Calculated properties

SevenNet-0 (machine-learned potential) run on NaSc2BiO6 in No. 146, neutral Bi vacancy defect, 40-atom cell, from the pure elements finished: E_f = 8.40 eV
PET-OMat-S (machine-learned potential) run on Zr2Ru3PdSi3 in No. 38, neutral Si vacancy defect (next to 1 Pd, 6 Ru and 2 Zr), 36-atom cell, from the pure elements finished: E_f = 2.90 eV